Formula	Symmetry	System	Theory	Remark	Result
a-HfO₂-coated WS₂ monolayer	-	S atom (bonded to 3 W at 2.36 to 2.38 Å; 3.2 Å from the defect's centre; 1.4 Å into the monolayer WS2 from the other interface) at an S vacancy (charge -1; spin moment 1 μB; 1.5 Å into the monolayer WS2 from the interface) in a stack	PBEsol ΔSCF on HSE06+D3(BJ) geometries	atoms' shifts narrowly missed their lab check; one small model of the interface	initial-state part of the S 2p shift (relative to the mean line inside the monolayer WS2 without the defect) -0.66 eV; final-state (screening) part of the S 2p shift (relative to the mean line inside the monolayer WS2 without the defect) 0.07 eV
monoclinic HfO2	P21/c	Sc on Hf's site next to Zr on Hf's site, charge -1	r2SCAN	such values missed their lab check, which had only other elements	initial-state Hf 4f binding-energy shift from the perfect crystal (one atom 3.1 Å from the defect's centre) -0.27 eV
N on Si's site with added H near the interface of SiO2 on Si(001) (model 3)	-	0.8 Å into the amorphous SiO2 from interface 1	HSE06	one site in one model; shallow levels aren't counted	stable charge across the gap of Si 0.00 e
GaN(0001) with every outermost Ga singly capped (NH₂:NH₃ = 3:1), after adsorptive uptake of 5.7 HF nm⁻²	-	removal of one surface atom as NH3(g), surface unit cell of 1.05 nm²	RPBE//r2SCAN+rVV10	not checked against measurements; an upper bound; the polar slab has an unscreened field	removal energy (at the easiest site found, with any ligands taken from the surface) 0.08 eV